Computed values

- AsPS₄Ti₄ in No. 10: PET-OMAD-S (machine-learned potential) (remark: doubtful: it includes the strain energy of another functional's geometry) Ti₂PS₂–Ti₂AsS₂ mixing energy (R-3m endmembers as reference) 1.797 meV/atom